Computed values

We ran ωB97M-V/SMD//B3LYP-D4 on the GeH(OH)2-SiH3 + H2O2 reaction in water (Ge–Si bond oxidation, cluster model of SiGe) (extra explicit H2O: 3, etchant: 1 mol/L, reaction type: multistep oxidation) (remark: this method missed its lab check; ωB97M-V's barriers for Ge and SiGe are far above those from measured etch rates) and found that its log10 of the Eyring rate constant per bond (s⁻¹) at 25 °C and 1 M etchant is -1.3 and its decimal logarithm of the second-order Eyring rate coefficient per bond in dm³ mol⁻¹ s⁻¹ at 25 °C and infinite dilution is -1.3.
When aqueous-phase Al–N bond scission by HF + H3O⁺ in the AlN model cluster Al(OH)F(H2O)-NHAl(OH)2(H2O) (with 3 extra waters treated explicitly, 1 mol L⁻¹ preassembled etchant, metal first coordinates the incoming group) is calculated with LC-ωPBE-D3(BJ)/SMD//B3LYP-D4 (remark: this method missed its lab check; the change with temperature is unreliable; the metal has fewer neighbors than in many solids, so may react far more easily than its film; the metal may hold too few waters; ωB97M-V's barriers on metals are below measured ones; forms with a further bridge, which can be much lower, were left out), the log10 of the per-bond transition state theory rate in s⁻¹ at 80 °C with 1 M preformed etchant complex is 4.4.
We ran r2SCAN-D4/SMD//B3LYP-D4 on the aqueous-phase reaction of H2O2 with the indium silicate model cluster In(OH)2(H2O)–OSi(OH)3 that breaks the In–O bond but preserves the O–O bond (with 3 extra explicit water molecules and 1 M etchant, route where the new group first attaches to the metal) (remark: this method missed its lab check; the change with temperature is unreliable; a structure keeps a stray imaginary mode; the metal has fewer neighbors than in many solids, so may react far more easily than its film; the metal may hold too few waters; ωB97M-V's barriers on metals are below measured ones; forms with a further bridge, which can be much lower, were left out) and found that its log10 of the Eyring rate constant per bond (s⁻¹) at 80 °C and 1 M etchant is 6.9.
When the aqueous cleavage of the Ge-Ge bond of Ge(GeH3)2(OH)-GeH3 (a cluster model of germanium) by HF2⁻ with NH4⁺ (3 further explicit waters, etchant at 1 mol/L, its parts already together, direct path with no adduct) is calculated with LC-ωPBE-D3(BJ)/SMD//B3LYP-D4 (remark: this method missed its lab check; the change with temperature is unreliable; ωB97M-V's barriers for Ge and SiGe are far above those from measured etch rates), the log10 of the per-bond transition state theory rate in s⁻¹ at 80 °C with 1 M preformed etchant complex is -10.5.
When the aqueous oxidation of the In-As bond of In(OH)2(H2O)-AsH2 (a cluster model of InAs) by H2O2 (2 further explicit waters, etchant at 1 mol/L, multistep oxidation) is calculated with LC-ωPBE-D3(BJ)/SMD//B3LYP-D4 (remark: this method missed its lab check; the change with temperature is unreliable; the metal has fewer neighbors than in many solids, so may react far more easily than its film; the metal may hold too few waters; ωB97M-V's barriers on metals are below measured ones), the log10 of the Eyring rate constant per bond (s⁻¹) at 80 °C and 1 M etchant is -9.9.
When the GeH2(OH)-GeH3 germanium cluster model with its Ge-Ge bond oxidized by H2O2 and HF in aqueous solution (3 additional explicit water molecules, 1 M preassociated etchant, stepwise oxidation) is calculated with LC-ωPBE-D3(BJ)/SMD//B3LYP-D4 (remark: this method missed its lab check; the change with temperature is unreliable; ωB97M-V's barriers for Ge and SiGe are far above those from measured etch rates), the log10 of the per-bond transition state theory rate in s⁻¹ at 80 °C with 1 M preformed etchant complex is -10.4.
We ran PBE0-D3(BJ)/SMD//B3LYP-D4 on aqueous Ti-O scission with OH⁻ as the etching species (Ti(OH)F2-OTi(OH)3 cluster for TiO2) (explicit solvation by 3 extra waters, 1 molar etchant, hydrolytic mechanism) (remark: this method missed its lab check; the change with temperature is unreliable; the metal has fewer neighbors than in many solids, so may react far more easily than its film; the metal may hold too few waters; ωB97M-V's barriers on metals are below measured ones; forms with a further bridge, which can be much lower, were left out) and found that its log10 of the Eyring rate constant per bond (s⁻¹) at 80 °C and 1 M etchant is 6.0.
We ran DLPNO-CCSD(T)/CBS//B3LYP-D4 plus ωB97M-V/SMD solvation on the aqueous oxidation of the Si-Si bond of SiH(SiH3)2-SiH3 (a cluster model of silicon) by HO2⁻ (no further explicit waters, etchant at 1 mol/L, multistep oxidation) (remark: this method missed its lab check; the change with temperature is unreliable; with so few waters the barrier may be far off) and found that its log10 of the Eyring rate constant per bond (s⁻¹) at 80 °C and 1 M etchant is 7.9.
When In–N bond cleavage in In(OH)F(H2O)-NHIn(OH)2(H2O) (a cluster model of InN) by HCl in aqueous solution (with 3 extra waters treated explicitly, 1 mol L⁻¹ preassembled etchant, metal first coordinates the incoming group) is calculated with ωB97M-V/C-PCM//B3LYP-D4 (remark: this method missed its lab check; the metal has fewer neighbors than in many solids, so may react far more easily than its film; the metal may hold too few waters; ωB97M-V's barriers on metals are below measured ones; forms with a further bridge, which can be much lower, were left out), the log10 of the per-bond transition state theory rate in s⁻¹ at 25 °C with 1 M preformed etchant complex is 0.4.
When the aqueous cleavage of the Si-O bond of Si(SiH3)3-OH (a cluster model of silicon) by water (helped by H3PO4) (extra explicit H2O: 3, etchant: 1 mol/L, pathway: direct, no adduct) is calculated with ωB97M-V/C-PCM//B3LYP-D4 (remark: this method missed its lab check; the change with temperature is unreliable), the log10 of the Eyring rate constant per bond (s⁻¹) at 80 °C and 1 M etchant is -0.7 and the log10 of the Eyring rate constant per bond (s⁻¹) at 160 °C and 1 M etchant is -0.1.
When the aqueous cleavage of the Ge-O bond of GeF3-OGe(OH)3 (a cluster model of GeO2) by H2O2 (keeping its O-O bond) (3 further explicit waters, etchant at 1 mol/L, associative path) is calculated with LC-ωPBE-D3(BJ)/SMD//B3LYP-D4 (remark: this method missed its lab check; the change with temperature is unreliable), the log10 of the Eyring rate constant per bond (s⁻¹) at 80 °C and 1 M etchant is 6.1.
We ran ωB97M-V/C-PCM//B3LYP-D4 on the reaction of H3PO4 in water that breaks the Si-O bond of Si(CH2Cl)(CH3)2-OSiH3 (cluster model of a silylated oxide or low-k film) (extra explicit H2O: 3, etchant: 1 mol/L, pathway: direct, no adduct) (remark: this method missed its lab check; the change with temperature is unreliable) and found that its log10 of the Eyring rate constant per bond (s⁻¹) at 80 °C and 1 M etchant is -4.8 and its log10 of the Eyring rate constant per bond (s⁻¹) at 160 °C and 1 M etchant is -3.4.
We ran PBE0-D3(BJ)/SMD//B3LYP-D4 on the aqueous-phase hydrolysis of the Si-O linkage by H3O⁺ in the Si(CH3)(OH)2-OSiH3 cluster representing a low-κ organosilicate dielectric (2 added explicit waters, c(etchant) = 1 mol/L, along the associative path) (remark: this method missed its lab check; the change with temperature is unreliable; probably too high, as the hydronium must stay beside the bond) and found that its log10 of the Eyring rate constant per bond (s⁻¹) at 80 °C and 1 M etchant is -1.7 and its log10 of the Eyring rate constant per bond (s⁻¹) at 160 °C and 1 M etchant is -0.6.
When oxidation by aqueous H2SO5 of the Si–H bond in SiGe modeled as a Si(GeH3)3–H cluster (microsolvated by 3 additional waters, 1 M etchant with its components preassociated, oxidation in a single step) is calculated with PBE0-D3(BJ)/SMD//B3LYP-D4 (remark: this method missed its lab check; the change with temperature is unreliable; B3LYP-D4 and ωB97M-V disagree, so the saddle may be misplaced), the log10 of the per-bond transition state theory rate in s⁻¹ at 80 °C with 1 M preformed etchant complex is -3.9 and the log10 of the per-bond transition state theory rate in s⁻¹ at 130 °C with 1 M preformed etchant complex is -3.0.
We ran PBE0-D3(BJ)/SMD//B3LYP-D4 on the aqueous cleavage of the Ge-N bond of GeF3-NH2 (a cluster model of the oxidised surface of a nitride of Ge) by HF (3 further explicit waters, etchant at 1 mol/L, associative path) (remark: this method missed its lab check; the change with temperature is unreliable) and found that its log10 of the Eyring rate constant per bond (s⁻¹) at 80 °C and 1 M etchant is -0.6.
When the aqueous cleavage of the Sn-O bond of Sn(OH)3-OSn(OH)3 (a cluster model of SnO2) by HF2⁻ (4 further explicit waters, etchant at 1 mol/L, a path on which the metal first binds the new group) is calculated with r2SCAN-D4/SMD//B3LYP-D4 (remark: this method missed its lab check; the change with temperature is unreliable; the metal has fewer neighbors than in many solids, so may react far more easily than its film; the metal may hold too few waters; ωB97M-V's barriers on metals are below measured ones; forms with a further bridge, which can be much lower, were left out), the log10 of the Eyring rate constant per bond (s⁻¹) at 80 °C and 1 M etchant is 4.7.
We ran ωB97M-V/C-PCM//B3LYP-D4 on the aqueous cleavage of the Si-O bond of Si(C(CH3)3)(OH)2-OSiH3 (a cluster model of a low-k film or a silane's monolayer) by HF (3 further explicit waters, etchant at 1 mol/L, associative path) (remark: this method missed its lab check; the change with temperature is unreliable) and found that its log10 of the Eyring rate constant per bond (s⁻¹) at 80 °C and 1 M etchant is -1.4.
We ran ωB97M-V/C-PCM//B3LYP-D4 on the reaction Si(OH)F2-OH + H3PO4 + H3O⁺ (Si–O cleavage, aq) (explicit solvation by 3 extra waters, 1 molar etchant in preassociated form, associative channel) (remark: this method missed its lab check; the change with temperature is unreliable) and found that its log10 of the per-bond transition state theory rate in s⁻¹ at 80 °C with 1 M preformed etchant complex is 2.9 and its log10 of the per-bond transition state theory rate in s⁻¹ at 160 °C with 1 M preformed etchant complex is 2.7.
We ran LC-ωPBE-D3(BJ)/SMD//B3LYP-D4 on the breaking of the W-O bond in a cluster model of WO3, WO2(OH)-OWO2OH, on reaction with F⁻ in the aqueous phase (1 M etchant, no further explicit water, pathway beginning with the metal binding the incoming group) (remark: this method missed its lab check; the change with temperature is unreliable; the metal has fewer neighbors than in many solids, so may react far more easily than its film; the metal may hold too few waters; with so few waters the barrier may be far off; ωB97M-V's barriers on metals are below measured ones; forms with a further bridge, which can be much lower, were left out) and found that its log10 of the Eyring rate constant per bond (s⁻¹) at 80 °C and 1 M etchant is 8.2.
We ran ωB97M-V/C-PCM//B3LYP-D4 on the SiF3-Ge(GeH3)3 + H2O2 reaction in water (Si–Ge bond oxidation, cluster model of SiGe) (extra explicit H2O: 3, etchant: 1 mol/L, reaction type: multistep oxidation) (remark: this method missed its lab check; the change with temperature is unreliable; ωB97M-V's barriers for Ge and SiGe are far above those from measured etch rates) and found that its log10 of the Eyring rate constant per bond (s⁻¹) at 80 °C and 1 M etchant is 0.3.
When the Sn-O bond cleavage of the Sn silicate cluster model SnF3-OSi(OH)3 by acid hydrolysis with H3O⁺ in water (explicit solvation by 3 extra waters, 1 molar etchant, hydrolytic mechanism) is calculated with PBE0-D3(BJ)/SMD//B3LYP-D4 (remark: this method missed its lab check; the change with temperature is unreliable; the metal has fewer neighbors than in many solids, so may react far more easily than its film; the metal may hold too few waters; ωB97M-V's barriers on metals are below measured ones; forms with a further bridge, which can be much lower, were left out), the log10 of the Eyring rate constant per bond (s⁻¹) at 80 °C and 1 M etchant is 4.2 and the log10 of the Eyring rate constant per bond (s⁻¹) at 160 °C and 1 M etchant is 5.9.
We ran r2SCAN-D4/SMD//B3LYP-D4 on the breaking of the Si-Ge bond in a cluster model of SiGe, Si(OH)F2-GeH3, on reaction with F⁻ in the aqueous phase (3 added explicit waters, c(etchant) = 1 mol/L, along the associative path) (remark: this method missed its lab check; the change with temperature is unreliable; ωB97M-V's barriers for Ge and SiGe are far above those from measured etch rates) and found that its log10 of the Eyring rate constant per bond (s⁻¹) at 80 °C and 1 M etchant is 5.9.
We ran LC-ωPBE-D3(BJ)/SMD//B3LYP-D4 on the aqueous oxidation of the Ge-Ge bond of GeH3-GeH3 (a cluster model of germanium) by H2O2 (one-step oxidation pathway at c_etchant = 1 M, model with 3 additional explicit H₂O) (remark: this method missed its lab check; the change with temperature is unreliable; ωB97M-V's barriers for Ge and SiGe are far above those from measured etch rates) and found that its log10 of the Eyring rate constant per bond (s⁻¹) at 80 °C and 1 M etchant is -17.4.
When the aqueous oxidation of the Si-C bond in SiF3-CH2SiH3, a cluster model of SiC or SiCO, by the HO2⁻ anion (extra explicit H2O: 3, etchant: 1 mol/L, reaction type: multistep oxidation) is calculated with r2SCAN-D4/SMD//B3LYP-D4 (remark: this method missed its lab check; the change with temperature is unreliable), the log10 of the Eyring rate constant per bond (s⁻¹) at 80 °C and 1 M etchant is -0.1.